DFT results

SiMe3(NHSiMe3) adsorbed on α-cristobalite SiO2(101) with 4.9 F per nm², associative (non-dissociative) adsorption at 0.61 nm⁻²
functional: r2SCAN+rVV10
remark: not checked against measurements
adsorption energy (negative if bound): -0.60 eV